compound  method  remark  adsorption energy from the free atom (negative if bound) [eV]
single Pd adatom on the Pt(111) surface  r²SCAN+rVV10  this method missed its lab check on metal adatoms; the program warned about an electronic state  -3.777
single Pd atom adsorbed on the pristine β-Si3N4(0001) surface  GGA-PBEsol  the same calculation in r2SCAN+rVV10 missed its lab check on metal adatoms; the surface is metastable, as it has a lower form  -4.519
isolated W adatom on W(110) with 0.25 ML of Au substituted into the surface layer  r²SCAN+rVV10  this method missed its lab check on metal adatoms; the added element's arrangement is assumed  -6.813
a single Pb adatom on Rh(110)  r²SCAN+rVV10  this method missed its lab check on metal adatoms; the slab's magnetism may be an artefact  -5.003
single F adatom on the Al(100) surface  r²SCAN+rVV10  not checked against measurements  -5.245
adsorbed Pt monomer on compressively strained Ag(111) (3%, biaxial)  RPBE  the same calculation in r2SCAN+rVV10 missed its lab check on metal adatoms  -3.131
one Pt adatom on strained Au(111) (εxx = εyy = +3%)  r²SCAN+rVV10  this method missed its lab check on metal adatoms  -4.498
Na monomer on monolayer WS2  HSE06+D3(BJ)//r²SCAN+rVV10  the same calculation in r2SCAN+rVV10 missed its lab check on metal adatoms  -0.984
adsorbed Co monomer on compressively strained Mo(110) (3%, biaxial)  GGA-PBEsol  the same calculation in r2SCAN+rVV10 missed its lab check on metal adatoms; functionals disagree on its spin  -5.234
isolated Bi atom adsorbed on the clean α-Al2O3(0001) surface  r²SCAN+rVV10  this method missed its lab check on metal adatoms  -0.890
individual Si atom on an uncovered MgO(100) substrate  HSE06+D3(BJ)//r²SCAN+rVV10  not checked against measurements  -2.310
single Sn adatom on the Ru(10-10) surface  r²SCAN+rVV10  this method missed its lab check on metal adatoms; the slab's magnetism may be an artefact  -5.388
lone Ru adatom on the Sn-alloyed Cu(100) surface, with Sn in 25% of top-layer sites  r²SCAN+rVV10  this method missed its lab check on metal adatoms; a lower site may have been missed; the adatom is metastable, as it's lower once it enters or rearranges the surface; the adatom is partly embedded, or the surface buckles under it; the added element's arrangement is assumed  -3.793
a single Co adatom on Ta(110) under 1.5% of biaxial tension  r²SCAN+rVV10  this method missed its lab check on metal adatoms; functionals disagree on its spin  -4.664
a single Ge adatom on Mg(0001)  r²SCAN+rVV10  not checked against measurements  -3.178
a single Fe adatom on Si(100)-(2×1), with one Cl on each dimer atom  HSE06+D3(BJ)//r²SCAN+rVV10  the same calculation in r2SCAN+rVV10 missed its lab check on metal adatoms; the adatom is metastable, as it's lower once it enters or rearranges the surface; it lies within the top layers, so is no ordinary adatom  -1.542